Simulation summary

Within r2SCAN+rVV10, Pb₄SnSe₂Te₃ (Cm, No. 8) is found to have a theoretical band gap E_g of 0.7 eV.